Compound; Space group; System; experiment; Theory; Remark; Result
PtRhCaO6; P312; -; -; vdW-DF2; -; "mean density of states in a window of roughly ±0.2 eV centred on EF 0.459 states/eV per atom; spin polarization P close to the Fermi level -73.23 %; max. atomic spin moment ms 0.930 Bohr magnetons"
CsAgH2I4; I422; -; -; PBEsol; doubtful; directionally averaged hole effective mass (harmonic mean) 0.457 mₑ
CuF3; C2/m; -; -; LDA; -; max. atomic spin moment ms 1.081 Bohr magnetons
coesite (SiO2); C2/c; +1% (010) biaxial strain, out-of-plane dimension fixed; unstrained SiO2 (phase not stated): static permittivity = 3.9; PBEsol; -; static relative permittivity 5.3